DFT results

crystal & symmetry & functional & remark & formation energy from the elements [eV per atom] & experimental value \\
\hline
CaCdZn5Se7 & R3m & HSE06 & doubtful: it includes the strain energy of another functional's geometry & -1.0 & - \\
AlAs$_{7}$BiGa$_{7}$ & R3m & LDA & doubtful: it includes the strain energy of another functional's geometry & -0.3 & - \\
Ge$_{2}$Nb & Fddd & PET-OMat-S (machine-learned potential) & - & -0.3 & Ge2Nb (P6222): formation enthalpy = -20.8 kcal/mol (298 K) \\
Mg3Zn3GeO8 & C2/m & LDA & doubtful: it includes the strain energy of another functional's geometry & -2.3 & - \\
PtSiTi & P$\bar{6}$2m & HSE06 & doubtful: it includes the strain energy of another functional's geometry & -1.1 & - \\
Pt3S & Cmcm & vdW-DF-cx & doubtful: it includes the strain energy of another functional's geometry & 0.0 & - \\
Rb2HgTe & Fm-3m & LDA & - & -0.7 & - \\
HInRbSb & P3m1 & LDA & - & -0.3 & - \\
Au$_{2}$LaMgZn$_{2}$ & P$\bar{3}$m1 & SevenNet-0 (machine-learned potential) & - & -0.6 & - \\
Ga$_{2}$KLiS$_{4}$ & I$\bar{4}$ & PBEsol & - & -1.0 & - \\
P$_{4}$Sr$_{3}$Zn$_{2}$ & C2/m & HSE06 & - & -1.0 & - \\
Zr2Te & P-3m1 & PBEsol & - & -0.5 & - \\
InPd$_{2}$Sn & P4/mmm & HSE06 & - & -0.6 & - \\
Al$_{2}$IrRu$_{2}$Ti & Cmmm & PBEsol & - & -0.8 & - \\
NScZr$_{3}$ & Pm$\bar{3}$m & r2SCAN & - & -0.8 & - \\
Al$_{2}$In$_{2}$PSb$_{3}$ & R3m & AM05 & - & -0.1 & - \\
KNbSe$_{3}$ & R$\bar{3}$ & MACE-MPA-0 (machine-learned potential) & doubtful & -0.9 & - \\
AgAlMg & Cmcm & LDA & doubtful: it includes the strain energy of another functional's geometry & -0.2 & - \\
GeMg$_{4}$Mn$_{4}$Si$_{2}$Sn & I4mm & r2SCAN & - & -0.2 & - \\
AuCu$_{4}$Zr & F$\bar{4}$3m & OFR2 & - & -0.3 & - \\
InPSZn & R3m & r2SCAN & - & -0.6 & - \\
Nb2AlC & R3m & vdW-DF3-opt2 & doubtful: it includes the strain energy of another functional's geometry & -0.6 & - \\
NbW2Mo2C5 & P3m1 & PBEsol & - & -0.2 & - \\
ScTi5 & P-62m & PET-OMAD-S (machine-learned potential) & - & 0.0 & - \\